Task: estimate the PBEsol result for ZnMnGa4S8 (P-4) (temperature: 300) (remark: without scattering by spins).
Answer: κL in the highest-conductivity direction (BTE, PBEsol, 300 K) 12.10 W m⁻¹ K⁻¹, average κL at room temperature without isotope scattering (PBEsol, phonon BTE) 10.13 W m⁻¹ K⁻¹, κ_lat (a axis, 300 K, PBEsol BTE) 8.88 W m⁻¹ K⁻¹, lattice thermal conductivity along the b axis at room temperature from the Boltzmann transport equation with PBEsol 8.88 W m⁻¹ K⁻¹ and κ_lat,c (300 K, BTE, PBEsol) 12.10 W m⁻¹ K⁻¹

Q: What does PBEsol give for Cs2MnTe2 (Ibam) (temperature: 300) (remark: without scattering by spins)?
A: The κL in the highest-conductivity direction (BTE, PBEsol, 300 K) is 0.97 W m⁻¹ K⁻¹, the average κL at room temperature without isotope scattering (PBEsol, phonon BTE) is 0.59 W m⁻¹ K⁻¹, the κ_lat (a axis, 300 K, PBEsol BTE) is 0.44 W m⁻¹ K⁻¹, the lattice thermal conductivity along the b axis at room temperature from the Boltzmann transport equation with PBEsol is 0.35 W m⁻¹ K⁻¹ and the κ_lat,c (300 K, BTE, PBEsol) is 0.97 W m⁻¹ K⁻¹.

Q: What does PBEsol give for NdGaSb2 (I-42d) (temperature: 300) (remark: without scattering by electrons; metallic, and in good metals electrons carry most of the heat; the lattice part leaves out scattering by electrons, so may be too high)?
A: The κL in the highest-conductivity direction (BTE, PBEsol, 300 K) is 3.67 W m⁻¹ K⁻¹, the average κL at room temperature without isotope scattering (PBEsol, phonon BTE) is 2.94 W m⁻¹ K⁻¹, the κ_lat (a axis, 300 K, PBEsol BTE) is 3.67 W m⁻¹ K⁻¹, the lattice thermal conductivity along the b axis at room temperature from the Boltzmann transport equation with PBEsol is 3.67 W m⁻¹ K⁻¹ and the κ_lat,c (300 K, BTE, PBEsol) is 1.41 W m⁻¹ K⁻¹.

Task: estimate the PBEsol result for AgHg2AlS4 (I-4) (temperature: 300).
Answer: κL in the highest-conductivity direction (BTE, PBEsol, 300 K) 0.69 W m⁻¹ K⁻¹, average κL at room temperature without isotope scattering (PBEsol, phonon BTE) 0.65 W m⁻¹ K⁻¹, τ_4ph⁻¹/τ_tot⁻¹ of heat-carrying modes (300 K, BTE, PBEsol) 34.3 %, Λ50 (PBEsol phonon BTE, 300 K) 33.4 nm, κ_lat (a axis, 300 K, PBEsol BTE) 0.69 W m⁻¹ K⁻¹ and lattice thermal conductivity along the b axis at room temperature from the Boltzmann transport equation with PBEsol 0.69 W m⁻¹ K⁻¹